Computed values

Calculations on gaseous Zn(C2H5)(hfac) (10 Pa in 100 Pa of N2, hfac: hexafluoroacetylacetonate) with unimolecular rate theory on PBE0-D3(BJ) (remark: the same calculation in ωB97M-V missed its lab check on main-group rates) yield a log10 of the total one-step unimolecular decomposition rate in s⁻¹ (100 °C) of -15.2, a log10 of the total one-step unimolecular decomposition rate in s⁻¹ (200 °C) of -9.3, a log10 of the total one-step unimolecular decomposition rate in s⁻¹ (300 °C) of -5.1, a log10 of the total one-step unimolecular decomposition rate in s⁻¹ (400 °C) of -1.6 and a temperature at which the total one-step unimolecular decomposition rate reaches 0.01 s⁻¹ of 385 °C.
Calculations on the wet chemical oxidation of the Si-Si bond of SiH<sub>2</sub>(OH)-Si(OH)<sub>3</sub> (Si cluster model) with aqueous H<sub>2</sub>O<sub>2</sub> (3 additional explicit water molecules, 1 M etchant, stepwise oxidation) with LC-ωPBE-D3(BJ)/SMD//B3LYP-D4 (remark: this method missed its lab check; in ωB97M-V/SMD it lies below a neighboring minimum, so is no barrier from that side) yield a Gibbs energy of the first transition state relative to the separated reactants (Si-O forms and 2 H transfers, 25 °C) of 74.2 kJ/mol.
Calculations on a chlorine interstitial defect (Cl<sub>i</sub>) in InAs (best-case growth conditions for incorporation, μ_Cl = -1.71 eV with the elemental standard state as zero) with r2SCAN+rVV10 with HSE06 band edges (remark: a lower state may be missing; not checked against measurements) yield a formation energy with Fermi level at valence band top (charge +1) of 1.84 eV and a formation energy with Fermi level in mid gap of 2.06 eV.
Calculations on an O atom (bonded to 1 In, 1 Ga and 1 Zn; to 2 In, 1 Ga and 1 Zn without the defect; 3.58 Å from the defect) at an O vacancy (charge +2; the missing O was bonded to 1 In, 1 Ga and 1 Zn; nearest metals In at 2.8 Å, Zn at 2.9 Å, Ga at 3.1 Å, In at 3.3 Å and Ga at 3.5 Å) in amorphous In-Ga-Zn oxide (In:Ga:Zn = 2:3:1) with r²SCAN (remark: such values missed their lab check; a learned potential made the glass; includes a lasting rearrangement of the glass) yield a quadrupole coupling C_Q of ¹⁷O of 5.47 MHz and a field-gradient asymmetry η of 0.88.
With r²SCAN, we obtain for h-BN-like Al<sub>0.67</sub>Sc<sub>0.33</sub>N with 8.33% Ga substitution on the cation sublattice, layers constrained to be planar (epitaxial constraint: wurtzite-phase (0001), biaxial strain -2%, single quasirandom configuration, Al<sub>28</sub>Sc<sub>16</sub>Ga<sub>4</sub>N<sub>48</sub>) (remark: not checked against measurements) an energy relative to the wurtzite film of 401.4 meV per formula unit.
With GGA-PBEsol, we obtain for Ti-site-substituted SrTiO<sub>3</sub> in the perovskite structure (1 Zr per 4 f.u.) ((001) epitaxial film at a biaxial misfit strain of -3%, P4 phase, pseudocubic axes chosen so that a ≤ b) (remark: not checked against measurements; for one orientation of the dopants; the cell is polar, so this may be a frozen ferroelectric's response; omits the quantum motion that keeps real SrTiO3 non-polar; includes local shifts around the defects) an ionic polarization from formal charges of 14.4 μC/cm².
Calculations on the reaction HfCl4 → HfCl3* + Cl* at a full inhibitor layer of aniline (bound by aniline → C6H6N* + ½ H2; 4.3 per nm²) on bare NiAl(110) (0.92 nm² cell) with rev-vdW-DF2//r2SCAN+rVV10 (remark: not checked against measurements; the inhibitors move aside, over an unknown barrier; the top may be a constrained point on the way into the layer) yield a transition-state energy (relative to the separated reactants) of 0.95 eV, an activation barrier (from the adsorbed state) of 1.26 eV and a shift of the transition-state energy by the inhibitor (inhibited less uninhibited surface, each at its best site) of 1.90 eV.
With PBEsol ΔSCF on r2SCAN+rVV10 geometries, we obtain for a C atom (in C9H23HfN3; bonded to 3 H and N; C-N 1.45 Å; one of 2 alike) of the adsorbed product of the step O-Hf(NEtMe)3* + H → O-Hf(NEtMe)2(NMeCHMe)* + H2 (earlier: Hf(NEtMe)4 binds at O-H and loses NEtMe as HNEtMe) on α-cristobalite SiO2(101) with 4.9 single silanols per nm² (coverage 0.61 per nm²) (remark: not checked against measurements; the product may have lower forms) a core-level C 1s binding-energy shift (relative to C bonded to 3 H and N in gaseous Hf(NEtMe)4) of -0.14 eV.
With ωB97M-V//ωB97X-D3(BJ), we obtain for the gas-phase dissociation SnCl4(NCMe)⁺ → SnCl4 + MeCN⁺ (NCMe: acetonitrile) (remark: not checked against measurements) a dissociation energy at 0 K of 2.38 eV.
With RPBE//r2SCAN+rVV10, we obtain for the reaction SiHCl3(g) → SiHCl2* + Cl* (dissociative adsorption; SiHCl2 goes to the Sn atom and Cl to the Si atom) at the two atoms of one dimer (bare Si and bare Sn) on otherwise H-covered Si(001)-2×1 (2.36 nm² cell) (remark: not checked against measurements) an adsorption energy before reaction (negative if bound) of 0.17 eV and a reaction energy (from the separated reactants to the product) of -0.98 eV.
Calculations on the aqueous conversion of [MoO(HO2)(O2)2(H2O)]⁻ (roughly pentagonal bipyramidal, singlet, ligand bound by 5 O, protonated at O) to [MoO(H2O2)(O2)2(OH)]⁻ (pentagonal bipyramidal, singlet, ligand bound by 4 O and 1 OH, protonated at O and coordinated O) (balanced by liquid water; ligand, in any protonation state: peroxide) with LC-ωPBE-D3(BJ)/SMD//B3LYP-D4 with no outer waters (remark: not checked against measurements) yield a standard Gibbs energy change at 25 °C of 3.8 kJ/mol.
With rev-vdW-DF2//r2SCAN+rVV10, we obtain for the reaction Ta(NMe2)5 → C10H29N5Ta* + H* (by C-H scission, with the H going to the surface's N; Ta(NMe2)5 = pentakis(dimethylamido)tantalum) on clean TiN(100) (lateral cell area: 1.16 nm²) (remark: r2SCAN+rVV10 missed its lab check on barriers; crowded by its periodic images) an activation barrier (from the adsorbed state) of 1.03 eV and a transition-state energy (relative to the separated reactants) of -0.43 eV.
With PBE0-D3(BJ)//ωB97X-D3(BJ), we obtain for the Al(OH)<sub>2</sub>⁻ + OH channel of dissociative attachment to Al(OH)<sub>3</sub> in the gas phase (remark: not checked against measurements) a thermochemical threshold energy at 0 K of 3.94 eV.
Calculations on the gas-phase reaction CoCp(CO)2 + Si(NH2)4 → Co(NHSi(NH2)3)(CO)2 + CpH (second reactant: a molecular model of an amino group; surface modeled: silicon nitride) with ωB97X-D3(BJ) (remark: another of the model's groups binds in the highest saddle, which may lie too low) yield an activation entropy at 298 K and 1 bar (from separated reactants, singlet path) of -182.6 J/(mol K) and a zero-point contribution to the activation enthalpy (from separated reactants, singlet path) of -9.2 kJ/mol.
Calculations on the reaction HfCl4 → HfCl3* + Cl* at a full inhibitor layer of C6H6 (bound by C6H6 → C6H5* + ½ H2; 2.7 per nm²) on W(110) (clean surface) (lateral cell area: 1.48 nm²) with r2SCAN+rVV10 (remark: not checked against measurements; from a constrained structure, not a true saddle; the top may be a constrained point on the way into the layer) yield a transition-state energy (relative to the separated reactants) of -0.55 eV and a shift of the transition-state energy by the inhibitor (inhibited less uninhibited surface, each at its best site) of 2.47 eV.
With HSE, we obtain for a chlorine–hydrogen defect pair (Cl<sub>O</sub>–H<sub>i</sub>) in monoclinic ZrO<sub>2</sub> (space group P2<sub>1</sub>/c, monoclinic) (most stable geometry for each charge state) (remark: not checked against measurements) a relaxation volume (charge 0) of 5.4 Å³, a slope of the formation energy with tensile biaxial strain in the (001) plane (charge 0) of -214 meV/% and a slope of the formation energy with tensile strain under uniaxial stress along [100] (charge 0) of -27 meV/%.
With DD-PBE0, we obtain for Cl_O in amorphous In-Ga oxide (In:Ga = 3:1) (O site, originally CN = 4 with r(Ga–O) = 1.89, 1.98 Å and r(In–O) = 2.15, 2.45 Å) (remark: a learned potential made the glass; not checked against measurements; one site in one model; the ion has left its site, so it's more like an interstitial near a neutral vacancy; includes a lasting rearrangement of the glass) a transition level below conduction band (+1/-1) of -1.29 eV.
Calculations on the gas-phase reaction AlH2Et → AlHEt + H with a collision-limit estimate on r2SCAN-D4//PBE0-D3(BJ) (remark: not checked against measurements) yield a log10 of an upper bound on the high-pressure rate constant in s⁻¹ (200 °C) of -20.6, a log10 of an upper bound on the high-pressure rate constant in s⁻¹ (300 °C) of -14.1 and a log10 of an upper bound on the high-pressure rate constant in s⁻¹ (400 °C) of -9.5.
With LAK on r2SCAN geometries, we obtain for an H atom (neighbours Zn at 1.76 Å (which has 4 O); nearest O at 2.39 and 2.56 Å) with the most spin in its sphere at interstitial H (charge 0; as H on metal; nearest metals Zn at 1.8 Å, Ga at 3.1 Å, Zn at 3.2 Å, In at 3.2 Å and In at 3.3 Å) in reduced-density amorphous InGaZnO<sub>4</sub> (ρ = 5.24 g cm⁻³) (remark: a learned potential made the glass; this form is never the stable one in HSE06) a net s spin on the atom (in its PAW sphere) of 0.274 electrons.
Calculations on Re on Al's site in wurtzite AlN (space group P63mc) (charge +2, 2 unpaired electrons, no free-carrier scattering, 1e20 defects/cm³) with PBEsol (partly with r2SCAN force constants) + T-matrix and Boltzmann transport (remark: the same calculation in r2SCAN missed its lab check on dopants that give free carriers; the defect's scattering is probably a little low; leaves out scattering by the defect's spin or reorientation) yield a mean phonon-defect scattering rate from the force-constant change alone (2 THz) of 1.1 ns⁻¹, a mean phonon-defect scattering rate from the force-constant change alone (3 THz) of 8.5 ns⁻¹, a mean phonon-defect scattering rate from the force-constant change alone (4 THz) of 60 ns⁻¹, a mean phonon-defect scattering rate from the force-constant change alone (6 THz) of 60 ns⁻¹, a mean phonon-defect scattering rate from the force-constant change alone (8 THz) of 81 ns⁻¹ and a mean phonon-defect scattering rate from the force-constant change alone (12 THz) of 91 ns⁻¹.
Calculations on an ordered monolayer of the thiol C6H5F9S (R-SH → RS* + H*, R = 1H,1H,2H,2H-perfluorohexyl, H* on a surface anion) on bare Cu2O(111) (2.15 molecules per nm², 2 per cell) with rev-vdW-DF2 (remark: this kind of calculation missed its lab check; a non-stoichiometric surface may be more stable; includes a rearrangement of the surface) yield a monolayer thickness (from the uncoated surface's top atom to the molecules', not counting H) of 6.3 Å.
With DD-PBE0 on r2SCAN geometries, we obtain for one excess Ir atom in methyl-terminated silicate glass (SiCOH) having 2 methyl groups per 3 Si atoms (total charge 0, sample mean over the set of cells) (remark: not checked against measurements; the glass is a bond-switching model; a saddle is unconfirmed; a lower path may be missing) a barrier to migrate 10 Å from its lowest site of 2.09 eV.
Calculations on the aqueous cleavage of the Zn-O bond of Zn(OH)(H2O)2-OZn(OH)(H2O)2 (a cluster model of an oxide of In, Ga, Zn or Sn, such as IGZO or ITO) by acid hydrolysis with H3O⁺ (hydrolysis reaction, 3 additional explicit waters, etchant concentration 1 mol/L) with ωB97M-V/SMD//B3LYP-D4 (remark: this method missed its lab check; includes the metal's uptake of water; the metal may hold too few waters; forms with a further bridge, which can be much lower, were left out) yield an electronic energy of the transition state relative to the separated reactants (Zn-O breaks) of -99.6 kJ/mol and an electronic energy of the product complex relative to the separated reactants of -115.1 kJ/mol.
Calculations on gaseous AcOH⁺ (doublet, cation of: acetic acid) with ωB97X-D3(BJ) yield a Hirshfeld charge on the CH3 group of 0.33 e, a Hirshfeld charge on the C atom that bears no H of 0.31 e, a Hirshfeld charge on the OH group of 0.24 e, a Hirshfeld charge on the O atom that bears no H of 0.12 e, a Hirshfeld spin population on the CH3 group of 0.09 and a Hirshfeld spin population on the C atom that bears no H of 0.04.
Calculations on gas-phase negative ion formation via e⁻ + InH<sub>2</sub>I → InH<sub>2</sub>⁻ + I with r2SCAN-D4//ωB97X-D3(BJ) (remark: not checked against measurements) yield a thermochemical threshold energy at 0 K of 1.72 eV.
With harmonic transition-state theory on RPBE//rev-vdW-DF2, we obtain for the reaction HCOOH* + F* → HCOO* + HF* on Mo(321) a log10 of the forward rate constant in s⁻¹ (200 °C, per site at unit coverages) of 2.3, a log10 of the forward rate constant in s⁻¹ (300 °C, per site at unit coverages) of 4.0, a log10 of the forward rate constant in s⁻¹ (400 °C, per site at unit coverages) of 5.3 and a log10 of the backward rate constant in s⁻¹ (300 °C, per site at unit coverages) of 7.8.
Calculations on CH<sub>3</sub>I(ads) → CH<sub>3</sub>(ads) + I(ads) on Al-terminated γ-TiAl(110) with r2SCAN+rVV10//rev-vdW-DF2 (remark: not checked against measurements; the slab's lower magnetic state isn't used) yield a reaction energy (each species adsorbed separately) of -1.14 eV.
Calculations on a Se atom (bonded to 2 H, and to Ir of the surface) of intact adsorbed H2Se on (2×2)-O_fcc/Ir(111) at θ_O = 0.25 (at a coverage of 0.98/nm²) with RPBE ΔSCF on r2SCAN+rVV10 geometries (remark: its lab check passed, but had no case like this; its calibration, in a metal, may not carry over) yield a core-level Se 3d5/2 binding energy (from the Fermi level, calibrated to one measured line) of 55.91 eV.
With ωB97M-V/SMD//B3LYP-D4, we obtain for the third intermediate in the aqueous cleavage of the Si-N bond of SiF3-N(SiH3)2 (a cluster model of silicon nitride) by F⁻ (3 further explicit waters, etchant at 1 mol/L, associative path; at this point: adduct) a Si-N Wiberg bond order (bond to the leaving group) of 0.37, an intrinsic atomic orbital charge on the central Si of 1.95 e, an intrinsic atomic orbital charge on the leaving N of -1.11 e and a Si-O Wiberg bond order (new bond) of 0.58.
With PBEsol + Boltzmann transport, we obtain for Li<sub>2</sub>RhAl (space group F-43m, cubic) (remark: the same calculation in r2SCAN missed its lab check) a phonon-limited resistivity at 295 K of 7.03 μΩ cm, a phonon-limited resistivity at 373 K of 9.23 μΩ cm and a phonon-limited resistivity at 673 K of 17.5 μΩ cm.
With optB88-vdW on rev-vdW-DF2 geometries, we obtain for an ordered monolayer of the sulfonic acid C18H38O3S (R-SO3H → RSO3* + ½ H2, R = octadecyl) on adsorbate-free Cu(111) surface (5.21 molecules/nm², 2 per cell) (remark: this kind of calculation missed its lab check; such changes were mostly too negative; noisy by about 0.05 eV) a change in work function on coating of -0.54 eV.
Calculations on gaseous Mo(MeCp)(CO)2 (name: dicarbonyl(methylcyclopentadienyl)molybdenum) with ωB97M-V//ωB97X-D3(BJ) yield a Mo 4d share of the extra electron's orbital in the relaxed anion of 65 %, a C 2p share of the extra electron's orbital in the relaxed anion of 22 %, a O 2p share of the extra electron's orbital in the relaxed anion of 9 % and a root-mean-square radius of the extra electron's orbital in the relaxed anion of 1.9 Å.